Calculated properties

We ran transition-state theory on optB88-vdW//r2SCAN+rVV10 (no better than guessing on published processes) on the initial uptake of HfI4 after the inhibitor bis(dimethylamino)dimethylsilane (100 Pa; a full layer wherever it stays) on bare copper(111) versus amorphous SiO2, OH coverage 4.1 nm⁻² (p_precursor = 10 Pa) (remark: r2SCAN+rVV10 missed its lab check on sticking probabilities; first steps on ideal surfaces, not a film's selectivity; one patch of a glass that a learned potential made; the reference surface relaxed to a lower form; the slab has a lower form; this approach missed its lab check on selectivity; uptake on Cu(111) may be too high; uptake on SiO2 may be too high) and found that its log10(R_Cu(111)/R_SiO2) for uptake at 150 °C is 4.6, its log10(R_Cu(111)/R_SiO2) for uptake at 250 °C is 4.7 and its log10(R_Cu(111)/R_SiO2) for uptake at 350 °C is 4.1.